{"compound": "gas-phase formation of Ir(C2H5)F5 and Al(C2H5)2F from IrF6 and Al(C2H5)3 via ligand exchange", "method": "ωB97X-D3(BJ)", "transition-state entropy at 298 K and 1 bar (relative to the separated reactants, quartet path, step 1 of 2) [J/(mol K)]": -155.3, "zero-point contribution to the transition-state enthalpy (relative to the separated reactants, quartet path, step 1 of 2) [kJ/mol]": -0.4}
{"compound": "gas-phase formation of RhH(CO)2 and CH2CHCH2SiH2SiH3 from Rh(CH2CHCH2)(CO)2 and Si2H6 via ligand exchange", "method": "ωB97X-D3(BJ)", "S(TS) − ΣS(isolated starting reactants) at 298 K and 1 bar for step 2 of 2 on the singlet path [J/(mol K)]": -180.3, "ZPE correction to the TS enthalpy relative to the isolated reactants (singlet surface, step 2 of 2) [kJ mol⁻¹]": 8.5}
{"compound": "gas-phase formation of RhH(PF3)2 and SiHCl3 from RhCl(PF3)2 and SiH2Cl2 via ligand exchange", "method": "ωB97X-D3(BJ)", "S(TS) − ΣS(isolated starting reactants) at 298 K and 1 bar for step 1 of 2 on the singlet path [J/(mol K)]": -183.9, "ZPE correction to the TS enthalpy relative to the isolated reactants (singlet surface, step 1 of 2) [kJ mol⁻¹]": 3.8}
{"compound": "gas-phase oxidative addition RhCp + CH4 → RhH(CH3)Cp", "method": "ωB97X-D3(BJ)", "S(TS) − ΣS(isolated starting reactants) at 298 K and 1 bar for step 2 of 2 on the singlet path [J/(mol K)]": -129.8, "ZPE correction to the TS enthalpy relative to the isolated reactants (singlet surface, step 2 of 2) [kJ mol⁻¹]": -2.4}
{"compound": "gas-phase reaction TaI5 + N2H4 → Ta(NH2NH)I4 + HI", "method": "ωB97X-D3(BJ)", "S(TS) − ΣS(isolated starting reactants) at 298 K and 1 bar for step 1 of 2 on the singlet path [J/(mol K)]": -197.2, "ZPE correction to the TS enthalpy relative to the isolated reactants (singlet surface, step 1 of 2) [kJ mol⁻¹]": 8.0}
{"compound": "the gas-phase ligand exchange Pt(MeCp)(CH3)3 + Al(CH3)2Cl → Pt(MeCp)(CH3)2Cl + Al(CH3)3", "method": "ωB97X-D3(BJ)", "S(TS) − ΣS(isolated starting reactants) at 298 K and 1 bar for step 1 of 2 on the singlet path [J/(mol K)]": -219.7, "ZPE correction to the TS enthalpy relative to the isolated reactants (singlet surface, step 1 of 2) [kJ mol⁻¹]": 6.1}
{"compound": "gas-phase ligand exchange Cu(iPr-amd) + BH3 → CuH + BH2N(C(CH3)(NCH(CH3)2))(CH(CH3)2)", "system": "iPr-amd: N,N'-diisopropylacetamidinate", "method": "ωB97X-D3(BJ)", "S(TS) − ΣS(isolated starting reactants) at 298 K and 1 bar for step 2 of 2 on the singlet path [J/(mol K)]": -173.3, "ZPE correction to the TS enthalpy relative to the isolated reactants (singlet surface, step 2 of 2) [kJ mol⁻¹]": 13.1}
{"compound": "the gas-phase ligand exchange Rh(CH2CHCH2)3 + BH3 → RhH(CH2CHCH2)2 + BH2CH2CHCH2", "method": "ωB97X-D3(BJ)", "S(TS) − ΣS(isolated starting reactants) at 298 K and 1 bar for step 1 of 2 on the singlet path [J/(mol K)]": -164.7, "ZPE correction to the TS enthalpy relative to the isolated reactants (singlet surface, step 1 of 2) [kJ mol⁻¹]": 15.9}